First-principles data

At the harmonic transition-state theory on optB88-vdW//rev-vdW-DF2 level, the reaction chd* → cyclo[CH2CHCHCHCHCH]* + H* on Ru(0001) precovered with 11.8 H per nm² (1.02 nm² cell, chd: 1,3-cyclohexadiene) (remark: the same calculation in rev-vdW-DF2 missed its lab check on clean surfaces' barriers; any barrier to entering the layer is left out; may be too fast, as any rise to the separated fragments isn't counted) shows a log10 of the reaction probability per collision from the gas (300 °C, if the layer doesn't block it) of 0.0.
At the harmonic transition-state theory on rev-vdW-DF2 level, RuO4* → RuO3* + O* on H-precovered, Al-terminated RuAl(100) (16.7 H/nm²) (1.07 nm² cell) (remark: this method missed its lab check on clean surfaces' barriers; the saddle has no imaginary mode on a rigid slab; the surface itself rearranges; the layer rearranges into a higher form than its reference, and a lower one may exist; may be too fast, as any rise to the separated fragments isn't counted) shows a log10 of the reaction probability per collision from the gas (300 °C, if the layer doesn't block it) of 0.0.
At the harmonic transition-state theory on optB88-vdW//rev-vdW-DF2 level, the reaction Ir(C2H4)2(Cp)* → Ir(C2H4)2* + (Cp)* on Ir(111) precovered with 5.6 CO per nm² (1.61 nm² cell) (remark: the same calculation in rev-vdW-DF2 missed its lab check on clean surfaces' barriers; any barrier to entering the layer is left out; DFT didn't follow the whole path; may be too fast, as any rise to the separated fragments isn't counted) shows a log10 of the reaction probability per collision from the gas (300 °C, if the layer doesn't block it) of -4.8.
At the harmonic transition-state theory on RPBE//rev-vdW-DF2 level, the reaction N2H4* → NH2NH* + H* on Mo(321) precovered with 1.2 PhEt per nm² (1.67 nm² cell, PhEt: ethylbenzene) (remark: any barrier to entering the layer is left out) shows a log10 of the reaction probability per collision from the gas (300 °C, if the layer doesn't block it) of -1.1.
At the harmonic transition-state theory on RPBE//rev-vdW-DF2 level, Rh(acac)(CO)2(ads) → Rh(CO)2(ads) + acac(ads) on Rh(211) at a precoverage of 5.6 Al nm⁻² (1.78 nm² cell, acac: acetylacetonate) (remark: the barrier may be too high, as the path starts above the reactants' lowest state; may be too fast, as any rise to the separated fragments isn't counted; further bonds break past the saddle) shows a log10 of the reaction probability per collision from the gas (300 °C) of 0.0.
At the harmonic transition-state theory on optB88-vdW//rev-vdW-DF2 level, the reaction Mo(C6H6)2* → Mo(C6H6)* + C6H6* on Si-terminated tetragonal MoSi2(112) precovered with 1.2 C6H6 per nm² (1.65 nm² cell) (remark: the same calculation in rev-vdW-DF2 missed its lab check on clean surfaces' barriers; the path may rise further; any barrier to entering the layer is left out; only an estimate, as no saddle converged; may be too fast, as any rise to the separated fragments isn't counted) shows a log10 of the reaction probability per collision from the gas (300 °C, if the layer doesn't block it) of 0.0.
At the harmonic transition-state theory on r2SCAN+rVV10//rev-vdW-DF2 level, the reaction Al(CH3)2Cl* → Al(CH3)Cl* + CH3* on Al/Sc-terminated Al3Sc(111) precovered with 2.5 (MeCp) per nm² (2.03 nm² cell) (remark: the same calculation in rev-vdW-DF2 missed its lab check on clean surfaces' barriers; the surface itself rearranges; the layer rearranges into a higher form than its reference, and a lower one may exist; may include a further rebuilding of the surface; any barrier to entering the layer is left out; may be too fast, as any rise to the separated fragments isn't counted) shows a log10 of the reaction probability per collision from the gas (300 °C, if the layer doesn't block it) of -2.7.